Computed values

gaseous Co(dmap)3, dmap: 1-dimethylamino-2-propoxo by ωB97M-V//PBE0-D3(BJ) (remark: a ground state's spin is unsure) → energy of the quintet relative to the triplet 4.3 kJ/mol, spin-state splitting EBS-singlet − E_triplet 26.5 kJ mol⁻¹
gaseous CoCl by PBE0-D3(BJ) → energy of the quintet relative to the triplet 35.1 kJ/mol, spin-state splitting EBS-singlet − E_triplet 75.9 kJ mol⁻¹
gaseous TaMe by PBE0-D3(BJ) → energy of the quintet relative to the triplet 3.3 kJ/mol, spin-state splitting EBS-singlet − E_triplet 22.7 kJ mol⁻¹
gaseous TaBr by ωB97M(2)//PBE0-D3(BJ) (remark: spin-orbit coupling is treated only roughly; a ground state's spin is unsure) → energy of the quintet relative to the triplet 3.9 kJ/mol, spin-state splitting EBS-singlet − E_triplet 30.8 kJ mol⁻¹